DFT results

crystal	symmetry	method	remark	surface energy per unit area [J m⁻²]
Hf2Os4SnSi (100)	P4/mmm	DFT (r2SCAN)	may be polar	2.29